A phosphorus atom occupying a selenium lattice site (P_Se) (site 5 of 5) in ordered TaPtSe2.5Te1.5 (P3m1, No. 156) (1/20 substitution) was studied in HSE06+D3(BJ), where its DOS within ~0.4 eV of EF equals 0.316 states/eV per atom. Within N12, an aluminum atom occupying a zinc lattice site (Al_Zn) (next to 12 Ni, 1 Zn and 3 Zr) in ZrNi8Zn3 (P3m1, No. 156) (1/9 substitution) is found to have a DOS within ~0.4 eV of EF of 0.949 states/eV per atom. Sr substituting for V in B2 VRu (Pm-3m) (1 in 16) was studied in HSE06, where its DOS within ~0.4 eV of EF equals 0.873 states/eV per atom. Within r²SCAN, a neutral iron-site vacancy (V_Fe) (site 2 of 2) in MgFe2 (P6_3/mmc, No. 194) (36-site supercell) is found to have a DOS within ~0.4 eV of EF of 0.699 states/eV per atom, a spin polarization around the Fermi energy of -50.66 %, a total spin magnetic moment of the cell of 57.41 μB and a largest atomic spin magnetic moment of 2.891 μB.